Computed values

Y4Ag3Sn [No. 139]
functional: DFT-r2SCAN
ρλ product along the least favorable axis: 23.6 ×10⁻¹⁶ Ω m²

Sr2PdZnN [P21/m]
functional: DFT-r2SCAN
ρλ product along the least favorable axis: 59.1 ×10⁻¹⁶ Ω m²

Sc3Pt2Zn9 [No. 71]
functional: DFT-r2SCAN
ρλ product along the least favorable axis: 31.2 ×10⁻¹⁶ Ω m²

TiRhPdCu [No. 47]
functional: DFT-r2SCAN
ρλ product along the least favorable axis: 38.0 ×10⁻¹⁶ Ω m²

Mg3Ni2RhIn3 [P-62m]
functional: DFT-r2SCAN
ρλ product along the least favorable axis: 15.8 ×10⁻¹⁶ Ω m²

Mn5Fe5Ga2 [No. 12]
functional: DFT-r2SCAN
ρλ product along the least favorable axis: 22.9 ×10⁻¹⁶ Ω m²
charge-current spin polarization Pj: 67 %

Ba4Au3Al [No. 25]
functional: DFT-r2SCAN
ρλ product along the least favorable axis: 84.2 ×10⁻¹⁶ Ω m²

Ti4Mo [No. 87]
functional: DFT-r2SCAN
ρλ product along the least favorable axis: 13.3 ×10⁻¹⁶ Ω m²

Nb12RhAu3 [No. 47]
functional: DFT-r2SCAN
ρλ product along the least favorable axis: 14.9 ×10⁻¹⁶ Ω m²

V4Ru3Pt2 [No. 12]
functional: DFT-r2SCAN
ρλ product along the least favorable axis: 14.4 ×10⁻¹⁶ Ω m²
charge-current spin polarization Pj: 12 %

Sr4Mg3In [No. 123]
functional: DFT-r2SCAN
ρλ product along the least favorable axis: 21.3 ×10⁻¹⁶ Ω m²

copper(I) selenide (Cu2Se) [No. 12]
functional: r2SCAN+rVV10
ρλ product along the least favorable axis: 129 ×10⁻¹⁶ Ω m²